An O atom (bonded to 2 Si of the surface) of reacted O3 (split into 2 × O (on Si) and O (on Co and Si)) on pristine CoSi2(111) terminated by a complete Si–Co–Si triple layer (adsorption density 0.91 nm⁻²) was studied in RPBE ΔSCF on r2SCAN+rVV10 geometries (remark: its lab check passed, but had no case like this; other products may be lower), where its O 1s core-level binding energy relative to E_F (calibrated against one experimental peak) equals 530.89 eV.
Within r2SCAN + T-matrix and Boltzmann transport, a tin substitutional on gallium in zinc-blende GaP (F-43m) (charge state +1, free-carrier scattering neglected) (remark: this method missed its lab check on dopants that give free carriers; the defect's scattering is probably a little low) is found to have a lattice thermal conductivity κ_L (300 K, 1e17 defects/cm³) of 104 W/m·K, a lattice component of the thermal conductivity at 300 K with 1 × 10¹⁸ defects per cm³ of 102 W/m·K, a phonon thermal conductivity at 300 K and a defect density of 1 × 10¹⁹ cm⁻³ of 92.2 W/m·K, a 300 K lattice thermal conductivity at a defect density of 1E20 cm-3 of 58.2 W/m·K and a lattice thermal conductivity at 300 K for a defect concentration of 1 × 10²¹ cm⁻³ of 26.5 W/m·K.
Within r2SCAN+rVV10, Be/O co-substituted zinc-blende AlN with cation-site Be and anion-site O fractions of 4.17% and 4.17% respectively (fully relaxed, single Al46Be2N46O2 SQS) is found to have an ECN of Al of 4.0, a mean bond length around Al of 1.885 angstrom, an ECN of Be of 3.0, a mean bond length around Be of 1.726 angstrom, an ECN of N of 4.0 and a mean bond length around N of 1.879 angstrom.
Within HSE06 on r2SCAN geometries, an O atom (bonded to 2 Ga and 1 Zn; 3.16 Å from the defect) at interstitial H (charge -1; as a hydroxyl; nearest metals Zn at 2.4 Å, Zn at 2.6 Å, In at 2.8 Å, In at 2.8 Å and In at 2.9 Å) in amorphous InGaZnO4 (remark: such values missed their lab check; a learned potential made the glass; it may ionize in a larger cell; metals trap two of the electrons, and in HSE06 such forms are almost never as stable as charge +1; the sign means little, as η is near 1) is found to have a ¹⁷O quadrupole coupling C_Q (eQV_zz/h) of 5.50 MHz.
the H interstitial solute at the 70° (10 -6 -4 1)/(8 -6 -2 -9) asymmetric GB in hcp-Ru (ML-potential energy ranking 14 of 112 (1 = lowest energy), solute loading 0.99 atoms per nm²) was studied in LAK + Landauer transport (remark: the same calculation in r2SCAN missed its lab check on pure metals' clean boundaries), where its excess specific resistance relative to the clean boundary equals 0.011 fΩ m², its ASR (area-specific resistance) equals 0.776 fΩ m², its average electron reflection coefficient, incident from the (10 -6 -4 1) grain equals 52.2 %, its average electron reflection coefficient, incident from the (8 -6 -2 -9) grain equals 57.9 % and its conductance per area from the Landauer formula equals 0.7098 ×10¹⁵ S/m².
Within r2SCAN+rVV10 on rev-vdW-DF2 geometries, one Nb atom on free-standing monolayer 1H-TaS2 with two S vacancies, one in each face and as close as they can be (remark: this method missed its lab check; noisy, as this method makes the sheet falsely magnetic) is found to have an energy at the penetration transition state, referenced to the free atom of -3.56 eV and an energy difference between the penetration transition state and an adatom on the pristine sheet, positive if the transition state is higher of 2.38 eV.
a free-standing (110) film of 8 cation layers cut from monoclinic (P21/c) HfO2 (with 1 H2O taken up on each face per 38 Å² cell) was studied in r2SCAN on r2SCAN+rVV10 geometries (remark: not checked against measurements; sensitive to the arrangement of H), where its vacuum-level difference ΔE_vac between the two sides (absolute value) equals 0.00 eV.
Within PBE0-D3(BJ) on r2SCAN+rVV10 geometries, one H2 molecule in SiO2 in a low-density amorphous state (remark: not checked against measurements; the glass is a bond-switching model; in some cells the top is approximate, as no saddle converged, or one of the path's saddles is unconfirmed, so the barrier may be too low) is found to have a median permeation barrier over 5 cells (highest point on the lowest-barrier path through the glass, relative to the free gas) of -0.08 eV and a median diffusion barrier over 5 cells (highest point on the lowest-barrier path through the glass, relative to the lowest-energy site) of 0.06 eV.
The etch step (*Ge)(*Si)SiCl2 + Cl2(g) → (*Si)SiCl3 + *GeCl (Cl2 breaking the Si-Ge back bond; once the site has reacted with 1 Cl2; Ge in place of one of the site's Si neighbours) on silicon (100)-(2×1) with a single chlorine on each dimer atom (simulation cell with a 1.18 nm² cross-section parallel to the surface) was studied in transition-state theory on ωB97M-V//r2SCAN+rVV10 (remark: r2SCAN+rVV10 missed its lab check on barriers; a lower path may exist; includes the strain of a crowded layer), where its base-10 logarithm of the forward rate per unoccupied site in s⁻¹, from the gas at 1 Torr, 25 °C equals -5.0, its base-10 logarithm of the forward rate per unoccupied site in s⁻¹, from the gas at 1 Torr, 250 °C equals -1.8, its base-10 logarithm of the forward rate per unoccupied site in s⁻¹, from the gas at 1 Torr, 600 °C equals 0.0, its log10 of the surface reaction rate constant in s⁻¹ at 25 °C, from the adsorbed state equals 1.1 and its log10 of the surface reaction rate constant in s⁻¹ at 250 °C, from the adsorbed state equals 5.6.
Within r2SCAN + dilute-defect thermodynamics, Al3Zr (Pm-3m) (0.2 at.% excess Al) (remark: this method missed its lab check on diffusion in compounds; a lower path may exist) is found to have an effective diffusion activation energy at 300 °C, divacancy mechanism, including formation and migration terms of 3.36 eV.
Within ωB97X-D3(BJ), gaseous SnH2(NH2)⁻ (singlet, anion of: amidodihydridotin) is found to have a ZPE correction of 0.976 eV, a lowest vibrational frequency in the harmonic approximation of 187 cm-1 and a max. harmonic vib. freq. of 3589 cm-1.
Within r2SCAN-D4//ωB97X-D3(BJ), gaseous IrCl(OH) (name: chloro(hydroxo)iridium) (remark: not checked against measurements) is found to have a vertical electron affinity of 2.13 eV, an adiabatic electron affinity EA_ad of 2.36 eV and an anion vertical electron detachment energy (VEDE) of 2.49 eV.
Within r2SCAN+rVV10, the reaction N-H* + AlMe3 → N-AlMe2* + CH4 (AlMe3 = trimethylaluminium) on amorphous Si3N4 with 4.3 NH2 and 4.3 NH per nm² (1.16 nm² cell) (remark: this method missed its lab check on barriers; its edge-sharing tetrahedra may be unusually reactive; one patch of a glass that a learned potential made; the slab has a lower form) is found to have an energy barrier with respect to the adsorbed state of 1.00 eV and a transition-state energy relative to the separated reactants of -0.65 eV.
the dissociation of adsorbed Ni(CO)2 into adsorbed Ni(CO) and CO on Ni/Si-terminated NiSi(010) (lattice parameters b < a < c) was studied in rev-vdW-DF2, where its Ni-C bond length in the transition state (breaking bond) equals 2.40 angstrom, its transition-state imaginary-mode wavenumber with immobile slab atoms, sign dropped equals 50 cm-1, its q_ads(TS), net Bader charge equals -0.39 e and its ZPE correction to the forward barrier equals -0.01 eV.
the gas-phase dissociative electron attachment e⁻ + GeMeI3 → GeMeI2 + I⁻ was studied in r2SCAN-D4//ωB97X-D3(BJ) (remark: not checked against measurements), where its thermochemical threshold E_th(0 K) equals -0.49 eV.
Oxygen trapped by the aluminum vacancy in TiAlN2 (I41/amd) (O next to 2 Al and 3 Ti and 1 N, host N displaced off the lattice sites, including the vacancy's formation, O taken from O2 gas, removed Al referred to the pure element) was studied in r2SCAN+rVV10 on rescaled r2SCAN geometries (remark: not checked against measurements; a site further from the vacancy may bind it more), where its E_sol (no ZPE) equals 1.68 eV and its energy of solution corrected for zero-point vibrations using r2SCAN frequencies equals 1.73 eV.
A vacancy on the gallium sublattice complexed with a fluorine interstitial in hexagonal GaN (charge -1, spin 1/2, about C1 symmetry, nucleus: F with 1 N at 1.44 Å, part of the defect, 2.51 Å from the atom with the most spin) was studied in DD-PBE0 on HSE06 geometries, where its ¹⁹F isotropic hfc constant equals 49.8 MHz, its axial component b of the fluorine-19 hyperfine interaction (A∥ = a_iso + 2b) equals 40.7 MHz and its N↑ − N↓ in the atom's Voronoi cell equals 0.023 electrons.
Within scalar-relativistic r2SCAN, an isolated Cu⁰–Sr⁰ atom pair (pair potential normalized to the Coulomb repulsion of the bare nuclei, lowest electronic state obtained) (remark: not checked against measurements) is found to have an interatomic screening function at 1.2 Å separation of 0.00345, an interatomic screening function at 1.3 Å separation of 0.00238, an interatomic screening function at 1.4 Å separation of 0.00163, an interatomic screening function at 1.5 Å separation of 0.00111, an interatomic screening function at 1.6 Å separation of 0.000752 and an interatomic screening function at 1.8 Å separation of 0.000297.
V_O defect in the interface region of a-Al2O3 on a-InGa3Zn2O8 (1.2 Å into the amorphous Al2O3 from interface 1, total charge 0, reaction: the O vacancy + H2 → 2 H on its cations) was studied in r2SCAN + harmonic transition-state theory (remark: one path at one site in one model; the products have a lower arrangement; only H's modes are counted; no tunnelling; not checked against measurements), where its reverse H/D kinetic isotope effect at 125 °C equals 1.2 and its reverse H/D kinetic isotope effect at 400 °C equals 1.2.
Within DFT (r2SCAN), a phosphorus substitutional on germanium complexed with an oxygen interstitial in zinc-blende SiGe (F-43m) (chemically ordered alloy, defect charge -1) (remark: such values missed their lab check; one k-point can split like atoms by about 0.3 eV; the frozen core may make Si's shifts 10 to 20% too large) is found to have an initial-state E_B(defective) − E_B(pristine) for Si 2p, averaged over 2 atoms 1.6 Å from the defect center of 0.23 eV, an initial-state E_B(defective) − E_B(pristine) for Si 2p, averaged over 2 atoms 3.2 Å from the defect center of 0.17 eV and an initial-state E_B(defective) − E_B(pristine) for Si 2p, averaged over 2 atoms 3.7 Å from the defect center of -0.40 eV.
The reaction RuO4 → RuO3(H)* + O(H)* (in which its Ru-O bond parts, with what it took from the surface in brackets) on 4H-SiC(0001) slab with every top-layer silicon atom terminated by one hydrogen atom (cell footprint 0.98 nm²) was studied in HSE06-D3(BJ)//r2SCAN+rVV10 (remark: not checked against measurements; a structure isn't fully relaxed; on the hexagonally stacked one of this polytype's two terraces), where its reaction energy to the adsorbed products, relative to the separated reactants equals -6.20 eV.
Within r2SCAN+rVV10//rev-vdW-DF2, CCO(ads) → C2(ads) + O(ads) on the Mo(110) surface (remark: not checked against measurements) is found to have a ΔE_rxn (species adsorbed separately) of -2.36 eV.
An O atom (bonded to 2 In, 1 Ga and 1 Zn; 2.94 Å from the defect) at interstitial H (charge -1; as H on metal; nearest metals Zn at 1.7 Å, In at 2.1 Å, Zn at 2.3 Å, Ga at 2.6 Å and In at 3.2 Å) in amorphous InGaZnO_x (In/Ga/Zn molar ratio 1/1/2) was studied in HSE06 on r2SCAN geometries (remark: such values missed their lab check; a learned potential made the glass; usually not the lowest form at this charge), where its ¹⁷O quadrupole coupling C_Q (eQV_zz/h) equals 2.79 MHz.
An O atom (neighbours Ga at 1.93 Å (which has 4 O), Ga at 1.94 Å (4 O), Ga at 2.07 Å (5 O), Ga at 2.30 Å (5 O)) in Ga2O3 in the amorphous state (quenched sample no. 1, free of defects, convolved with a 1 eV broadening function, energies calibrated on the observed peak of ZnO) was studied in r2SCAN with half a core hole (remark: not checked against measurements; a learned potential made the glass), where its peak absorption cross section at the oxygen K edge (1st peak out of 2) equals 1.47 Mb and its O K-edge XAS intensity at the top of peak 2 of 2 (as a cross section) equals 1.15 Mb.
the gas-phase oxidative addition Rh(acac) + N2H4 → Rh(acac)(NH2)2 (acac: acetylacetonate) was studied in transition-state theory with Eckart tunneling on ωB97M-V//ωB97X-D3(BJ) (remark: this method missed its lab check on rates; a ground state's spin is unsure; may be far slower at low pressure), where its log10 of the high-pressure-limit rate constant (cm³ molecule⁻¹ s⁻¹) at 100 °C equals -17.5, its log10 of the high-pressure-limit rate constant (cm³ molecule⁻¹ s⁻¹) at 200 °C equals -16.9, its log10 of the high-pressure-limit rate constant (cm³ molecule⁻¹ s⁻¹) at 300 °C equals -16.4 and its log10 of the high-pressure-limit rate constant (cm³ molecule⁻¹ s⁻¹) at 400 °C equals -16.0.
Within r2SCAN+rVV10, Cl/Pt(110) with 6.9 Cl atoms nm⁻² adsorbed on the originally clean surface (simulation cell with a 0.87 nm² cross-section parallel to the surface) (remark: from a provisional projection; its electronic state is in doubt; r2SCAN+rVV10's magnetism here may be an artefact) is found to have an initial-state average ICOHP of the back bonds to Pt left unbroken, for surface Pt that gains 1 added Cl neighbours of -1.25 eV and a bond-averaged ICOHP for intact back bonds from surface Pt with 1 added Cl to neighboring Pt, after modification of -1.15 eV.
Within r2SCAN-D4//ωB97X-D3(BJ), the gas-phase dissociation Ru(cod)(CO)3 → Ru(CO)3 + cod (cod: 1,5-cyclooctadiene) (remark: not checked against measurements) is found to have a BDE at 0 K of 2.52 eV.
A freestanding 0.71 nm thick membrane with (110) surface orientation, made of CuAl2 (I4/mcm) (7 atomic layers thick, Al surface and Cu subsurface layers on each side, 0.77 Å apart before relaxation) was studied in PBEsol on rescaled r2SCAN geometries, where its DOS at E_F equals 0.409 states/(eV atom).
Within PBE0-D3(BJ) on r2SCAN+rVV10 geometries, one N2 molecule in porous organosilica glass (SiCOH) with Me/Si = 2/3 (simulation cell: Si27C18O45H54) (energetically preferred site in one glass model, centered 3.17 Å from the nearest atom of the unperturbed network, closest approach N–H at 2.91 Å) (remark: not checked against measurements; the glass is a bond-switching model) is found to have an incorporation energy relative to the isolated gas species (negative if bound) of -0.25 eV.
An O atom (neighbours Ga at 1.89 Å (which has 4 O), Zn at 1.96 Å (3 O), Zn at 1.99 Å (4 O), Zn at 2.31 Å (4 O); 3.2 Å from the defect) at an O vacancy (charge +1; the missing O was bonded to 2 Ga and 1 Zn; nearest metals Zn at 1.9 Å, Ga at 2.1 Å, Ga at 2.3 Å, Ga at 3.2 Å and Zn at 3.2 Å) in Ga-Zn-O in the amorphous phase (Ga:Zn at. ratio 1:1) was studied in LAK on r2SCAN geometries (remark: a learned potential made the glass; it may ionize in a larger cell; this form is never the stable one in HSE06), where its s-orbital spin population in the atom's PAW sphere equals 0.007 electrons and its p-projected spin density integrated over the atomic PAW sphere equals 0.031 electrons.
Within DFT (PBEsol), S substituting for Ti at the coincidence interface of C54 TiSi2(001) with Ta-terminated WC-type TaN(0001) (solute density one per 1.38 nm², 7:19 coincidence cell, 4.2° rotation, TaN strained by -1.2% and -1.8%, cell setting with a shortest and c longest) (remark: not checked against measurements; an idealized interface, with no sites tried inside the TaN; the solute relaxes over 1 Å off that site) is found to have a min E_seg vs. substitutional solute in bulk TiSi2 (E_seg < 0: segregation favored) of -2.76 eV.
Within rev-vdW-DF2, Hf in place of one Rh atom in the top plane of the stepped Rh(211) surface (remark: this method missed its lab check on pure metals) is found to have a substitution energy of Hf for Rh relative to bulk Hf and bulk Rh of -2.57 eV and a ΔE_seg (this site minus the equivalent site at 4.5 Å depth) of -0.31 eV.